m-hafnium dioxide, phosphorus replacing oxygen (PO), charge -1, on the O site with 3 Hf at 2.04 to 2.14 Å, atom: Hf with 6 O at 2.05 to 2.35 Å and 1 P at 2.38 Å, 2.4 Å from the defect; r²SCAN; Bader charge of Hf (ground state) 2.44 e; change in the Bader charge of Hf (from the perfect crystal) -0.21 e
hafnon (hafnium orthosilicate), hydrogen interstitial next to a hydrogen interstitial (H_i–H_i), charge 0, atom: Hf with 8 O at 2.12 to 2.26 Å and 2 H at 2.22 Å, 2.2 Å from the defect; r²SCAN; Bader charge of Hf (ground state) 2.73 e; change in the Bader charge of Hf (from the perfect crystal) -0.01 e
(101)-oriented α-cristobalite SiO2 with a single-silanol surface concentration of 4.9 × 10¹⁴ cm⁻², Hf atom (in C10H18HfNO; bonded to O, N and 5 C, and to O of the surface) of the adsorbed product of the step O-Hf(C5H5)(NMe2)2* + iPrOH → O-Hf(C5H5)(NMe2)(OiPr)* + HNMe2 (earlier: HfCp(NMe2)3 binds at O-H and loses NMe2 as HNMe2), coverage 0.61 × 10¹⁴ cm⁻²; r²SCAN on r²SCAN+rVV10 geometries (remark: the product may have lower forms); Bader charge of Hf (ground state) 2.40 e; Bader charge of Hf (with the core hole, counting its charge) 2.43 e; adsorbate's gain of Bader electrons with the core hole (which overstates the charge transfer) 0.19